{"formula": "reaction Mo(CH2CHCH2)Cp(CO)2* → Mo(CH2CHCH)Cp(CO)2* + H* on Mo(110)", "xc": "harmonic transition-state theory on r2SCAN+rVV10//rev-vdW-DF2", "remark": "the same calculation in rev-vdW-DF2 missed its lab check on barriers; it probably has a faster way to split", "decadic logarithm of the forward rate coefficient in s⁻¹ at 200 °C": 5.2, "decadic logarithm of the forward rate coefficient in s⁻¹ at 300 °C": 6.8, "decadic logarithm of the forward rate coefficient in s⁻¹ at 400 °C": 7.9, "log10 of the backward rate constant in site⁻¹ s⁻¹ at 300 °C and unit coverages": -4.3, "log10 of the probability of reaction per surface impingement from the gas at 300 °C": 0.0}
{"formula": "transfer of one H atom from adsorbed cyclo[CH2CH2CH2CHCH] to the surface, giving cyclo[CH2CH2CHCHCH]*, on the silicon-terminated (110) facet of Mo3Si", "xc": "harmonic transition-state theory on optB88-vdW//rev-vdW-DF2", "remark": "the same calculation in rev-vdW-DF2 missed its lab check on barriers", "decadic logarithm of the forward rate coefficient in s⁻¹ at 200 °C": 5.7, "decadic logarithm of the forward rate coefficient in s⁻¹ at 300 °C": 7.0, "decadic logarithm of the forward rate coefficient in s⁻¹ at 400 °C": 8.0, "log10 of the backward rate constant in site⁻¹ s⁻¹ at 300 °C and unit coverages": 8.7, "log10 of the probability of reaction per surface impingement from the gas at 300 °C": -3.9}
{"formula": "*TaH2 → *TaH + *H on TaSi2(10-12) (Si-terminated)", "xc": "harmonic transition-state theory on rev-vdW-DF2", "remark": "this method missed its lab check on barriers; the surface itself rearranges", "decadic logarithm of the forward rate coefficient in s⁻¹ at 200 °C": 7.7, "decadic logarithm of the forward rate coefficient in s⁻¹ at 300 °C": 8.7, "decadic logarithm of the forward rate coefficient in s⁻¹ at 400 °C": 9.4, "log10 of the backward rate constant in site⁻¹ s⁻¹ at 300 °C and unit coverages": 10.5}
{"formula": "surface reaction SiI2N(C(CH3)(NCH3))(CH3)(ads) → Me-amd(ads) + SiI2(ads) on NiSi(111) (Ni/Si termination)", "case": "Me-amd: N,N'-dimethylacetamidinate", "xc": "harmonic transition-state theory on RPBE//rev-vdW-DF2", "remark": "only an estimate, as no saddle converged", "decadic logarithm of the forward rate coefficient in s⁻¹ at 200 °C": 7.4, "decadic logarithm of the forward rate coefficient in s⁻¹ at 300 °C": 8.4, "decadic logarithm of the forward rate coefficient in s⁻¹ at 400 °C": 9.0}
{"formula": "the reaction MoOBr* → MoBr* + O* on Si-terminated tetragonal MoSi2(112)", "xc": "harmonic transition-state theory on rev-vdW-DF2", "remark": "this method missed its lab check on barriers", "decadic logarithm of the forward rate coefficient in s⁻¹ at 200 °C": 2.2, "decadic logarithm of the forward rate coefficient in s⁻¹ at 300 °C": 4.0, "decadic logarithm of the forward rate coefficient in s⁻¹ at 400 °C": 5.3, "log10 of the backward rate constant in site⁻¹ s⁻¹ at 300 °C and unit coverages": 3.8}
{"formula": "*CH3CHC → *CH2CHC + *H on RuAl(100) (Al-terminated)", "xc": "harmonic transition-state theory on rev-vdW-DF2", "remark": "this method missed its lab check on barriers", "decadic logarithm of the forward rate coefficient in s⁻¹ at 200 °C": 0.9, "decadic logarithm of the forward rate coefficient in s⁻¹ at 300 °C": 2.8, "decadic logarithm of the forward rate coefficient in s⁻¹ at 400 °C": 4.2, "log10 of the backward rate constant in site⁻¹ s⁻¹ at 300 °C and unit coverages": 1.7}
{"formula": "Ta(HCl)(NH)Cl2* → Ta(NH)Cl2* + HCl* on TaN(10-11) (ε phase, N-term.)", "xc": "harmonic transition-state theory on r2SCAN+rVV10//rev-vdW-DF2", "remark": "the same calculation in rev-vdW-DF2 missed its lab check on barriers; a reactant or product has no intact minimum", "decadic logarithm of the forward rate coefficient in s⁻¹ at 200 °C": 5.1, "decadic logarithm of the forward rate coefficient in s⁻¹ at 300 °C": 6.4, "decadic logarithm of the forward rate coefficient in s⁻¹ at 400 °C": 7.3}
{"formula": "the reaction Al(C2H5)2(acac)* → Al(C2H5)(acac)* + C2H5* on Al/Ni-terminated NiAl(110)", "case": "acac: acetylacetonate", "xc": "harmonic transition-state theory on r2SCAN+rVV10//rev-vdW-DF2", "remark": "the same calculation in rev-vdW-DF2 missed its lab check on barriers", "decadic logarithm of the forward rate coefficient in s⁻¹ at 200 °C": 4.1, "decadic logarithm of the forward rate coefficient in s⁻¹ at 300 °C": 5.5, "decadic logarithm of the forward rate coefficient in s⁻¹ at 400 °C": 6.4, "log10 of the backward rate constant in site⁻¹ s⁻¹ at 300 °C and unit coverages": 3.1, "log10 of the probability of reaction per surface impingement from the gas at 300 °C": -3.8}